r2SCAN meta-GGA predicts that the (100) surface of BiKO2 [C2/c] (12.8 Å film) has an electron affinity of 3.06 eV.
sX-LDA predicts that the (001) surface of BiBO3 [P21/c] (7.9 Å film) has an electron affinity of 2.43 eV.
HSE06 hybrid DFT gives the (110) surface of Ta2Ba2O7 [C2/m] (6.2 Å film) an electron affinity of 1.76 eV.
HSE06 hybrid DFT predicts that the (100) surface of ordered In0.2Ga0.8P0.8Sb0.2 [Imm2] (7.9 Å film) has an electron affinity of 3.75 eV.
r²SCAN+D3(BJ) predicts that the (100) surface of ordered Mg0.4Cd0.2Zn0.4Se [Imm2] (4.1 Å film) has an electron affinity of 3.23 eV.
HISS gives a thin (100)-oriented layer of HgCd2Te3 (about 14 Å thick ({11-20} on the underlying hexagonal axes), with Se for the outermost Te) an electron affinity of 4.13 eV.
r²SCAN+SOC predicts that the (110) surface of HgSb2 [I41/amd] (8.2 Å film) has an electron affinity of 3.80 eV.
r2SCAN meta-GGA predicts that the (010) surface of GeSi2 [P21/m] (7.8 Å film, hydrogen-capped) has an electron affinity of 3.32 eV.
HSE06 hybrid DFT predicts that the (11-20) surface of Y3C2 [P-3m1] (7.2 Å film) has an electron affinity of 2.09 eV.
r2SCAN meta-GGA predicts that the (110) surface of NiK2O2 [I4/mmm] (5.5 Å film) has an electron affinity of 2.30 eV.
HSE06 hybrid DFT predicts that the (101) surface of RbIF [I4/mmm] (8.1 Å film) has an electron affinity of 2.36 eV.
r2SCAN meta-GGA predicts that the (100) surface of AlIn2N2As [Imm2] (9.2 Å film) has an electron affinity of 4.51 eV.
HSE06 hybrid DFT gives the (10-10) surface of ThFr2I6 [P-3m1] (14.5 Å film) an electron affinity of 2.08 eV.
optPBE-vdW predicts that the (110) surface of ordered In0.5Ga0.5As0.5Sb0.5 [P2221] (17.3 Å film) has an electron affinity of 4.44 eV.
r²SCAN+D3(BJ) predicts that the (111) surface of vacancy-ordered double perovskite SnCs2Br6 (6.2 Å film) has an electron affinity of 4.33 eV.
HSE06 hybrid DFT gives the (100) surface of Sn2Ge3C [Imm2] (7.8 Å film) an electron affinity of 4.07 eV.
HSE06 hybrid DFT gives the (001) surface of trirutile Bi2MgO6 (9.8 Å film) an electron affinity of 6.02 eV.
MS1 gives a 2D sheet of ordered W0.2Mo0.8S0.8Se1.2 (remark: doubtful) an electron affinity of 3.98 eV.
HISS gives the (010) surface of Rb2HOBr [P21/m] (8.8 Å film) an electron affinity of 1.12 eV.
GGA-PBEsol predicts that the (11-20) surface of KNaHg2Br6 [R-3] (7.1 Å film) has an electron affinity of 4.12 eV.
GGA-PBEsol predicts that the (001) surface of Ca2GeS4 [Fddd] (7.5 Å film) has an electron affinity of 4.01 eV.
rVV10 gives a sheet of KPb2C2O6F [P63/mmc] (1 layer) an electron affinity of 2.29 eV.
r2SCAN meta-GGA predicts that the (010) surface of CdAg2GeSe3Te [Cm] (8.4 Å film) has an electron affinity of 4.46 eV.
GGA-PBEsol predicts that the (100) surface of AuNa3O2 [P42/mnm] (4.8 Å film) has an electron affinity of 1.66 eV.